DFT results

[r2SCAN+D3(BJ)] La2OTeS (Ima2, no. 46) (remark: doubtful: it includes the strain energy of another functional's geometry): formation energy from the elements = -2.8 eV per atom
[r²SCAN] Al2CO (I-42d): formation energy from the elements = -1.5 eV per atom
[GGA-PBEsol] Ba2IrZnN (P4/mmm): volume = 24 Å^3/atom
[HSE] RuRhPtAl3 (Amm2, no. 38), under biaxial strain of -3% in the (001) plane: calculated band-gap energy = 0.0 eV